Computed values

DFT (PBEsol) predicts that monoclinic VKTe2O8 [C2/m, monoclinic] has a V/N of 16 Å³ per atom.